Simulation summary

crystal	case	method	remark	result
reaction Rh(C2H4)2(acac)* → Rh(C2H4)(acac)* + C2H4* on Rh(211)	acac: acetylacetonate	harmonic transition-state theory on RPBE//rev-vdW-DF2	DFT didn't follow the whole path	log10 of the forward rate constant in s⁻¹ (200 °C) 10.0; log10 of the forward rate constant in s⁻¹ (300 °C) 10.7; log10 of the forward rate constant in s⁻¹ (400 °C) 11.1; log10 of the backward rate constant in s⁻¹ (300 °C, per site at unit coverages) -3.2; log10 of the reaction probability per collision from the gas (300 °C) -8.4
elementary step HI(ads) + O(ads) → OH(ads) + I(ads) on Mo(111)	-	harmonic transition-state theory on rev-vdW-DF2	this method missed its lab check on barriers	log10 of the forward rate constant in s⁻¹ (200 °C, per site at unit coverages) 9.3; log10 of the forward rate constant in s⁻¹ (300 °C, per site at unit coverages) 10.0; log10 of the forward rate constant in s⁻¹ (400 °C, per site at unit coverages) 10.4; log10 of the backward rate constant in s⁻¹ (300 °C, per site at unit coverages) -4.8